Calculated properties

Task: estimate the r²SCAN+rVV10 result for a vacant selenium site in free-standing monolayer WSe<sub>2</sub> (2H polytype) with both in-plane lattice constants expanded by 2% (remark: not checked against measurements).
Answer: formation energy in the neutral charge state (μ_Se from bulk Se) 3.29 eV, E<sub>f</sub> (q = 0, W-rich) 2.49 eV and E<sub>f</sub> (q = 0, Se-rich) 3.29 eV

Task: estimate the HSE06 hybrid DFT result for interstitial W inside the layer in free-standing monolayer WS2 (2H) under 2% biaxial tension (remark: the same atoms are lower as another defect; not checked against measurements).
Answer: neutral defect formation energy referenced to bcc W 5.19 eV, E<sub>f</sub> (q = 0, W-rich) 5.19 eV and E<sub>f</sub> (q = 0, S-rich) 7.89 eV

Q: What does r²SCAN+rVV10 give for Fe on S's site in free-standing monolayer 2H-MoS2 (remark: not checked against measurements)?
A: The formation energy in the neutral charge state (chemical potentials from bcc Fe and α-S) is 4.09 eV.